Calculated properties

Crystal	Symmetry	Case	Functional	Result
monoclinic Gd4Ni6Al23	C2/m	155Gd Mössbauer effect	r2SCAN meta-GGA	⟨δ⟩ relative to the SmPd3 source 0.51 mm/s
triclinic Hg(HF)2(AsF6)2	P-1	-	r²SCAN+rVV10	energy offset between the first and second valence bands 0.05 eV
tetragonal silicon ditelluride	I-42d	-	r²SCAN+rVV10	Vzz at the Si nucleus 0.73 ×10²¹ V/m²; EFG asymmetry parameter η at the Si site 0.00; Vzz at the Te nucleus -56.2 ×10²¹ V/m²; EFG asymmetry parameter η at the Te site 0.55
hexagonal Bi3OTe3	P6_3/m	-	r²SCAN+rVV10	CIELAB lightness 81; CIELAB red-green coordinate a* 0.00; CIE 1976 b* coordinate -4; C* (CIELAB color) 4
Rb2HgBr	Cmcm	-	HSE06 hybrid DFT	calculated E_gap with SO coupling 0.00 eV
tetragonal plutonium(III) oxybromide	P4/nmm	-	r²SCAN+U	magnetic moment per atom 1.7 μ_B/atom
orthorhombic Sc5Sn	Cmmm	-	r2SCAN meta-GGA	reflectivity (450 nm) 43 %; reflectivity (550 nm) 47 %; reflectivity (633 nm) 51 %; reflectivity (650 nm) 52 %
monoclinic C16H10F2N2	P2_1/c	-	r²SCAN+rVV10	minimum carbon–hydrogen bond distance d_min 1.08 angstrom; minimum carbon–nitrogen bond distance d_min 1.32 angstrom; minimum carbon–fluorine bond distance d_min 1.36 angstrom; dNN(C–C) 1.38 angstrom
monoclinic Cu3In3Ta2S8	C2	-	HSE06 hybrid DFT	calculated lowest direct bandgap 2.81 eV; calculated E_gap with SO coupling 2.66 eV; calculated minimum vertical band gap in the presence of SOC 2.78 eV
orthorhombic Sc2ZrCoCu2Al3	Amm2	-	r2SCAN meta-GGA	d ln M/d ln V 3.48; bulk modulus (K) 114 GPa
orthorhombic Sr2SmCu2GaO7	Ima2	-	r²SCAN+U	average QTAIM charge of Sr 1.61 e; average QTAIM charge of Sm 2.19 e; average QTAIM charge of Cu 1.10 e; average QTAIM charge of Ga 1.85 e; average QTAIM charge of O -1.35 e
monoclinic HfTi2NbC4	P2/m	-	r2SCAN meta-GGA	ε2^inter(0.5 eV) 11; ε2^inter(0.75 eV) 7.5; ε2^inter(1 eV) 7.3; ε2^inter(1.25 eV) 7.6; ε2^inter(1.5 eV) 7.9; ε2^inter(2 eV) 13
triclinic TlPuSiS4	P-1	-	r²SCAN+rVV10	minimum silicon–sulfur bond distance d_min 2.10 angstrom; minimum plutonium–sulfur bond distance d_min 2.82 angstrom; minimum thallium–sulfur bond distance d_min 3.21 angstrom
monoclinic Li2WO3(TeO3)	P2_1/c	-	r2SCAN meta-GGA	average QTAIM charge of Li 0.91 e; average QTAIM charge of W 3.04 e; average QTAIM charge of Te 2.41 e; average QTAIM charge of O -1.21 e
tetragonal Ni5RhZn4	P4/mmm	-	r2SCAN meta-GGA	unscreened intraband plasma energy 5.47 eV; lowest principal unscreened plasma frequency 5.41 eV; lowest-energy plasmon 12.39 eV; LSPR quality factor −ε′/ε″ (λ = 633 nm) 0.62; αs (opaque sample) 33 %; T_vis of a 10 nm film 27 %
trigonal BaTi(PO4)2	P-3m1	-	r2SCAN meta-GGA	energy offset between the first and second valence bands 0.00 eV